formula & space group & system & functional & remark & substitution energy [eV] \\
\hline
tetragonal HfTiSb & P4/nmm & point defect Bi$_\text{Sb}$, 1/8 substitution & PET-OMAD-S (machine-learned potential) & - & 1.09 \\
hexagonal tungsten disilicide & P6$_{2}$22 & point defect Gd$_\text{W}$, 1/9 substitution & HSE & - & 1.98 \\
ZrSn$_{2}$Se$_{6}$ & - & point defect P$_\text{Se}$ in a sheet, 1/24 substitution & SevenNet-0 (machine-learned potential) & - & 1.09 \\
wurtzite-derived Mg$_{2}$PN$_{3}$ & - & point defect Co$_\text{P}$, 1/6 substitution & r2SCAN+rVV10 & - & 5.35 \\
trigonal MgZn$_{5}$Se$_{4}$Te$_{2}$ & P31m & point defect Sb$_\text{Se}$ (site 1 of 2), 1/12 substitution & GGA-PBEsol & - & 2.59 \\
cubic Sc$_{6}$Ga$_{2}$N & Fm$\bar{3}$m & point defect Cd$_\text{Ga}$, 1/8 substitution & PET-MAD-S 1.6 (machine-learned potential) & - & 0.83 \\
hexagonal ZrIrSn & P$\bar{6}$2c & point defect Cd$_\text{Sn}$, 1/12 substitution & r2SCAN-L & doubtful: it includes the strain energy of another functional's geometry & 0.85 \\
tetragonal ScAg$_{5}$ & P4/mmm & point defect Zn$_\text{Ag}$ (next to 9 Ag and 1 Sc), 1/20 substitution & HSE & doubtful: it includes the strain energy of another functional's geometry & -0.17 \\
tetragonal Ir$_{4}$NiCuGa$_{2}$ & P4/mmm & point defect Pt$_\text{Ni}$, 1/4 substitution & PET-OMat-S (machine-learned potential) & - & 0.69 \\
D022 TaPd$_{3}$ & - & palladium-site vanadium (site 1 of 2), 1/27 substitution & PET-OMat-S (machine-learned potential) & - & 1.24 \\
trigonal Nb$_{5}$WC$_{3}$ & P3m1 & point defect Mo$_\text{W}$, 1/4 substitution & PET-OMat-S (machine-learned potential) & - & -0.12 \\
ferroelectric orthorhombic zirconia & - & point defect Fe$_\text{Zr}$, 1/8 substitution & r²SCAN & - & 8.17 \\
monoclinic HfRuGe & Cc & point defect As$_\text{Ge}$ (next to 3 Hf and 6 Ru), 1/12 substitution & MACE-MPA-0 (machine-learned potential) & - & -0.10 \\
monoclinic K$_{4}$HClBr$_{2}$ & P2/m & point defect S$_\text{Cl}$, 1/4 substitution & MACE-MPA-0 (machine-learned potential) & - & 1.80 \\
Nb4AuSiC2 & P-6m2 & P substituting for C, 1 in 8 & AM05 & doubtful: it includes the strain energy of another functional's geometry & 1.02 \\
tetragonal ordered In$_{0.2}$Al$_{0.8}$P$_{0.4}$As$_{0.6}$ & I$\bar{4}$m2 & point defect Cd$_\text{In}$, 1/5 substitution & MS0 & doubtful: it includes the strain energy of another functional's geometry & 1.03 \\
Nb3Te4 & P63/m & Mg substituting for Nb, 1 in 18 & PET-OMat-S (machine-learned potential) & - & 0.49 \\
tetragonal ordered Hf$_{0.2}$Zr$_{0.6}$Ti$_{0.2}$N & I4mm & point defect O$_\text{N}$ (next to 4 Hf and 2 Zr), 1/25 substitution & r²SCAN & - & -1.14 \\
hexagonal Sc$_{4}$InN$_{3}$ & P6$_{3}$/mmc & scandium-site vanadium (3-fold site), 1/24 substitution & r2SCAN+rVV10 & doubtful & 1.80 \\
hexagonal SrHOCl & P6$_{3}$mc & point defect I$_\text{Cl}$, 1/8 substitution & HSE & doubtful: it includes the strain energy of another functional's geometry & 1.30 \\
hexagonal Y$_{2}$NbIr$_{3}$ & P6$_{3}$/mmc & point defect Sc$_\text{Nb}$, 1/6 substitution & MACE-MPA-0 (machine-learned potential) & - & -0.21 \\
tetragonal HfIrRhSn & I$\bar{4}$m2 & point defect Ta$_\text{Hf}$, 1/8 substitution & PET-OMat-S (machine-learned potential) & - & 1.38 \\
orthorhombic AcScO$_{3}$ & Imma & point defect Zr$_\text{Ac}$, 1/8 substitution & r2SCAN+D3(BJ)-ATM & - & 3.47 \\
tetragonal SrScSb & I4/mmm & point defect Ti$_\text{Sc}$, 1/10 substitution & HSE & doubtful: it includes the strain energy of another functional's geometry & -1.04 \\